Simulation summary

Calculations on cyclo[C(CH2CH3)(O)CHCHCHCH]* → EtCp* + O* on Mo(110) with harmonic transition-state theory on rev-vdW-DF2 (remark: this method missed its lab check on barriers) yield a log10 of the forward rate constant in s⁻¹ (200 °C) of 10.8, a log10 of the forward rate constant in s⁻¹ (300 °C) of 11.2, a log10 of the forward rate constant in s⁻¹ (400 °C) of 11.5 and a log10 of the backward rate constant in s⁻¹ (300 °C, per site at unit coverages) of -3.5.